Computed values

We ran HSE06 on r2SCAN geometries on an In atom (bonded to 6 O at 2.10 to 2.29 Å) in amorphous indium gallium zinc oxide with an atomic ratio of In:Ga:Zn = 5:1:3 (defect-free, melt-quenched sample 3) (remark: such values missed their lab check, which had only other elements; a learned potential made the glass) and found that its quadrupole coupling C_Q of ¹¹⁵In is 226 MHz.
We ran ωB97X-D3(BJ) on the transition state of the gas-phase oxidative addition RhCp + CH3OH → RhH(CH3O)Cp (on the singlet potential energy surface) and found that its O-H distance (breaking bond) is 1.30 Å, its O-H Mayer bond order (breaking bond) is 0.41, its Rh-O distance (forming bond) is 2.09 Å, its Rh-O Mayer bond order (forming bond) is 0.39, its Rh-H distance (forming bond) is 1.63 Å and its Rh-H Mayer bond order (forming bond) is 0.56.
When the CH3 adlayer on the Si-terminated (10-11) surface of hexagonal MoSi2 (cell cross-section 1.07 nm^2) is calculated with RPBE//rev-vdW-DF2 (remark: not checked against measurements), the mean adsorption energy per adsorbate (negative if bound) (0.9 per nm²) is -2.06 eV, the mean adsorption energy per adsorbate (negative if bound) (2.8 per nm²) is -1.95 eV, the mean adsorption energy per adsorbate (negative if bound) (3.7 per nm²) is -1.91 eV and the mean adsorption energy per adsorbate (negative if bound) (5.6 per nm²) is -1.83 eV.
We ran r2SCAN+rVV10 on the reaction O-H* + O-Hf(NMe2)3* → (O)2Hf(NMe2)2* + HNMe2 (later ligand exchange; following O-H* + Hf(NMe2)4 → O-Hf(NMe2)3* + HNMe2; the grafted Hf is bonded to two O of the surface) on hydroxylated monoclinic ZrO2(-111) with 4.5×10¹⁴ cm⁻² bridging OH groups (periodic surface cell, 1.33 nm²) (remark: may be largely strain) and found that its zero-point correction to the reaction energy (to the separated products) is 0.05 eV.
When the reaction Mo(PhEt)2(g) → Mo(s) + 2 cyclo[C(CHCH2)CHCHCHCHCH](g) + 2 H2(g) (PhEt: ethylbenzene) is calculated with ωB97M-V with measured sublimation enthalpies (remark: this method missed its lab check), the reaction enthalpy at 298 K is 0.65 eV.
We ran optB88-vdW//rev-vdW-DF2 on Al/Ir-terminated IrAl(110): Al(Me-amd)Cl2* -> AlCl2* + Me-amd* (Me-amd: N,N'-dimethylacetamidinate) (remark: this method puts whole depositions too far uphill) and found that its reaction energy (each species adsorbed separately) is 0.26 eV.
When the gas-phase dissociation MoBr⁻ → Mo⁻ + Br is calculated with ωB97M-V//ωB97X-D3(BJ) (remark: not checked against measurements; includes a large, rough spin-orbit shift), the dissociation energy at 0 K is 3.83 eV.
When the P vacancy in zinc-blende AlP (net charge +1 per defect, number density 1 x 10^20/cm^3, scattering by free charge carriers excluded) is calculated with HSE06 (partly with r2SCAN force constants) + T-matrix and Boltzmann transport (remark: the same calculation in r2SCAN missed its lab check on dopants that give free carriers; the defect's scattering is probably a little low; a lower structure may have been missed; this charge state may not be the stable one; rough, as an atom is too loosely held to be harmonic), the lattice thermal conductivity at 200 K is 44.0 W/(m K), the lattice thermal conductivity at 400 K is 28.2 W/(m K) and the lattice thermal conductivity at 600 K is 21.2 W/(m K).
We ran r2SCAN+rVV10 on a surface Hf atom (bonded to 6 O, and to F of the adsorbate; 1.2 Å below the adsorbate-free surface's top heavy atom; one of 3 alike) beside reacted MoF6 (split into F5Mo (on Hf and O) and F (on Hf)) on bare monoclinic HfO2(-111) (coverage 0.76 per nm²) (remark: other products may be lower) and found that its shortest bond length Hf-O is 2.05 Å, its longest bond length Hf-O is 2.30 Å and its bond length Hf-F (to the adsorbate) is 2.14 Å.
When an O atom (of a hydroxyl; neighbours Zn at 2.10 Å (which has 4 O), In at 2.16 Å (6 O), In at 2.25 Å (6 O); H at 0.989 Å; 0.99 Å from the defect) at interstitial H (charge +1; as a hydroxyl; nearest metals Zn at 2.4 Å, Zn at 2.5 Å, Ga at 2.6 Å, In at 2.7 Å and In at 2.8 Å) in amorphous indium gallium zinc oxide with an atomic ratio of In:Ga:Zn = 4:2:3 is calculated with r2SCAN meta-GGA (remark: such values missed their lab check; a learned potential made the glass), the quadrupole coupling C_Q of ¹⁷O is -4.52 MHz and the field-gradient asymmetry η is 0.36.
When nitrogen substituting for oxygen in amorphous indium gallium zinc oxide (In:Ga:Zn = 1:2:1) (O site originally coordinated by two Ga at 1.82 and 1.87 Å and one In at 2.08 Å) is calculated with HISS (remark: a learned potential made the glass; not checked against measurements, and a related check on crystals missed; a single hole may be bound too weakly; one site in one model), the effective correlation energy U is 1.57 eV.
We ran optB88-vdW//rev-vdW-DF2 on the reaction CH2CH* → C2H2* + H* on Mo/N-terminated β-Mo2N(001) (remark: the same calculation in rev-vdW-DF2 missed its lab check) and found that its activation barrier from the adsorbed reactant is 0.36 eV.
We ran r2SCAN+rVV10 on wurtzite-structure GaN with 8.33% of its cation sites occupied by Lu (single-domain (0001) epitaxial film, +3% biaxial strain, alloy modeled by one Ga44Lu4N48 SQS) (remark: not checked against measurements) and found that its elastic constant C11 is 285 GPa, its elastic constant C12 is 98 GPa, its elastic constant C13 is 95 GPa, its elastic constant C33 is 289 GPa and its elastic constant C44 is 95 GPa.
We ran scalar-relativistic r2SCAN on an isolated pair of neutral Pt and Hg atoms (lowest electronic state found, head-on collision, by centre-of-mass energy) (remark: not checked against measurements; lacks spin-orbit coupling, which matters here) and found that its distance of closest approach (at 1 eV) is 2.095 Å, its distance of closest approach (at 3 eV) is 1.979 Å, its distance of closest approach (at 10 eV) is 1.786 Å, its distance of closest approach (at 30 eV) is 1.564 Å and its distance of closest approach (at 100 eV) is 1.294 Å.
When one triplet O2 molecule in phosphosilicate glass with one P to eight Si (modelled as Si32P4O74) (at one cell's lowest site, centred 3.27 Å from the nearest atom of the undisturbed glass, closest contact O to O 3.20 Å) is calculated with r2SCAN+rVV10 (remark: not checked against measurements; the glass is a bond-switching model; the search can miss sites where the gas takes an electron or reacts), the solution energy (from the free gas, negative if bound) is -0.30 eV and the zero-point correction to the solution energy is 0.02 eV.
When the gas-phase reaction Hf(N(CH3)2)3Cp + SiH3OH → Hf(N(CH3)2)2(OSiH3)Cp + HN(CH3)2 (second reactant: a molecular model of a lone silanol, in its smallest model; surface modeled: silica) is calculated with r2SCAN-D4//ωB97X-D3(BJ) (remark: not checked against measurements), the reaction enthalpy at 298 K is -96.0 kJ/mol.